DFT results

Compound	Space group	Theory	Remark	Magnetization M [μB per atom]
Zn3N2 (zinc nitride)	#164	r²SCAN	-	0.00
BiAlSn6O16 (bismuth aluminum tin oxide)	#3	r²SCAN	-	0.00
Nd2Co2Al	P4/mbm	r²SCAN	4f moments left out	0.00
As7CGeIn7S32	#1	r²SCAN	-	0.00
Sc-Cu-Al compound ScCu14Al	#25	r²SCAN	-	0.00
marcasite P2Ru	-	r²SCAN	-	0.00
Ag	#164	LDA	-	0.00
B2BeGe2O8	#142	r²SCAN	-	0.00